Simulation summary

At the rVV10 level, a sheet of Cu2Sb2S5 [C2/m] (2 layers) shows a D(E) averaged from about 0.2 eV below to about 0.2 eV above EF of 0.603 states/eV per atom.
According to r2SCAN, the tetragonal CaMg4Pd2(001) surface [P42/mnm] (slab thickness = 4.4 Å) (remark: doubtful) has a D(E) averaged from about 0.2 eV below to about 0.2 eV above EF of 0.445 states/eV per atom.
According to PBEsol, a film, in (010) orientation, of MgSc3Zn (~10 Å thick ({001} of the parent tetragonal lattice), outermost Sc replaced by Y) has a D(E) averaged from about 0.2 eV below to about 0.2 eV above EF of 1.104 states/eV per atom.
At the LDA level, the (100) surface of YCo2Ge2 [P4/nmm] (4.0 Å film) (remark: doubtful) shows a D(E) averaged from about 0.2 eV below to about 0.2 eV above EF of 0.968 states/eV per atom.
At the SOGGA level, the monoclinic Sr5Ca2(100) surface [C2/c] (slab thickness = 9.1 Å) (remark: doubtful) shows a D(E) averaged from about 0.2 eV below to about 0.2 eV above EF of 1.552 states/eV per atom.
At the PBEsol level, orthorhombic Zr2Ag4Zn3 [Fmmm] shows a D(E) averaged from about 0.2 eV below to about 0.2 eV above EF of 0.407 states/eV per atom.
According to HISS, the hexagonal Sr2Au3Ga6(10-10) surface [P-62m] (slab thickness = 13.6 Å) has a D(E) averaged from about 0.2 eV below to about 0.2 eV above EF of 0.298 states/eV per atom.
According to HSE06, the (0001) surface of LaY4 [R-3m] (14.4 Å film) has a D(E) averaged from about 0.2 eV below to about 0.2 eV above EF of 1.368 states/eV per atom.
According to HSE06, the orthorhombic YNbN2(010) surface [Pnma] (slab thickness = 6.5 Å) has a D(E) averaged from about 0.2 eV below to about 0.2 eV above EF of 0.378 states/eV per atom.
At the PBEsol level, the tetragonal Ti6IrCo(100) surface [I4/mmm] (slab thickness = 8.5 Å) shows a D(E) averaged from about 0.2 eV below to about 0.2 eV above EF of 1.111 states/eV per atom and a maximum local spin moment of 0.000 Bohr magnetons.
According to HISS, the cubic Y6In2C(111) surface [Fm-3m] (slab thickness = 16.8 Å) has a D(E) averaged from about 0.2 eV below to about 0.2 eV above EF of 0.586 states/eV per atom.
At the r2SCAN level, tetragonal Sc2N [I41/amd] shows a D(E) averaged from about 0.2 eV below to about 0.2 eV above EF of 0.936 states/eV per atom.
At the r2SCAN level, a film, in (110) orientation, of AuAg4 (approximately 9 Å thick, {210} in cubic notation) shows a D(E) averaged from about 0.2 eV below to about 0.2 eV above EF of 0.295 states/eV per atom.
At the HSE06 level, the triclinic HfZr4N(110) surface [P-1] (slab thickness = 11.1 Å) shows a D(E) averaged from about 0.2 eV below to about 0.2 eV above EF of 0.620 states/eV per atom.
According to PBEsol, the (100) surface of Fe3Co [P4/nmm] (7.0 Å film) has a D(E) averaged from about 0.2 eV below to about 0.2 eV above EF of 1.041 states/eV per atom, a near-EF spin polarization of -52.80 % and a maximum local spin moment of 2.942 Bohr magnetons.
According to mTASK, hexagonal Mg2PtSn [P63/mmc] has a D(E) averaged from about 0.2 eV below to about 0.2 eV above EF of 0.153 states/eV per atom.
According to OFR2, orthorhombic Zr2Co2Al [Immm] has a D(E) averaged from about 0.2 eV below to about 0.2 eV above EF of 0.922 states/eV per atom.
At the PBEsol level, the (100) surface of ZrTa2WC4 [I-4m2] (6.7 Å film) shows a D(E) averaged from about 0.2 eV below to about 0.2 eV above EF of 0.413 states/eV per atom.
At the N12 level, rhombohedral PdRhSe3 [R-3] shows a D(E) averaged from about 0.2 eV below to about 0.2 eV above EF of 0.637 states/eV per atom.
According to HSE06, the monoclinic CaIn3Bi2(001) surface [C2/c] (slab thickness = 8.9 Å) (remark: doubtful: the cells may differ in a second way, such as a distortion that only some of them made, so their differences needn't come from the stated change) has a D(E) averaged from about 0.2 eV below to about 0.2 eV above EF of 0.249 states/eV per atom.
According to r2SCAN, hexagonal Cr4GeC2As [P-6m2] has a D(E) averaged from about 0.2 eV below to about 0.2 eV above EF of 0.780 states/eV per atom, a near-EF spin polarization of 55.37 % and a maximum local spin moment of 1.642 Bohr magnetons.
At the PBEsol level, a film, in (10-10) orientation, of CrPdP (thickness ~11 Å, Mo replacing the outermost Cr atoms) shows a D(E) averaged from about 0.2 eV below to about 0.2 eV above EF of 0.559 states/eV per atom, a near-EF spin polarization of 26.08 % and a maximum local spin moment of 2.918 Bohr magnetons.
At the PBEsol level, the tetragonal La3Cu2Zn(110) surface [P4/mmm] (slab thickness = 10.3 Å) shows a D(E) averaged from about 0.2 eV below to about 0.2 eV above EF of 1.050 states/eV per atom.
At the r2SCAN level, the β1-Ni3Si(311) surface (slab thickness = 4.2 Å) shows a D(E) averaged from about 0.2 eV below to about 0.2 eV above EF of 0.901 states/eV per atom.
According to HISS, a film, in (100) orientation, of RuAl8 (~13 Å thick ({110} of the parent cubic lattice), outermost Al replaced by Ga) has a D(E) averaged from about 0.2 eV below to about 0.2 eV above EF of 0.363 states/eV per atom.
According to HSEsol, the tetragonal Hf4PdCu(110) surface [P4/mmm] (slab thickness = 11.2 Å) has a D(E) averaged from about 0.2 eV below to about 0.2 eV above EF of 0.529 states/eV per atom.
At the HSE06 level, TiAg2Cu3Al4 [Cm] shows a D(E) averaged from about 0.2 eV below to about 0.2 eV above EF of 0.366 states/eV per atom.
At the LDA level, K2NaZnF6 [Fm-3m] shows a D(E) averaged from about 0.2 eV below to about 0.2 eV above EF of 0.805 states/eV per atom.
At the HSE12s level, the rhombohedral La4InGa3(11-20) surface [R-3m] (slab thickness = 10.6 Å) (remark: doubtful: the cells may differ in a second way, such as a distortion that only some of them made, so their differences needn't come from the stated change) shows a D(E) averaged from about 0.2 eV below to about 0.2 eV above EF of 0.584 states/eV per atom.
According to HSE06, the hexagonal Ni6Ge2Si(10-10) surface [P-62m] (slab thickness = 22.2 Å) has a D(E) averaged from about 0.2 eV below to about 0.2 eV above EF of 0.273 states/eV per atom.
According to r2SCAN, the tetragonal ScNbCo2(110) surface [P4/mmm] (slab thickness = 6.4 Å) has a D(E) averaged from about 0.2 eV below to about 0.2 eV above EF of 0.597 states/eV per atom, a near-EF spin polarization of -8.84 % and a maximum local spin moment of 1.197 Bohr magnetons.
At the r²SCAN+rVV10 level, the orthorhombic Ti2VSi2Ge(010) surface [Cmmm] (slab thickness = 8.6 Å) shows a D(E) averaged from about 0.2 eV below to about 0.2 eV above EF of 0.636 states/eV per atom.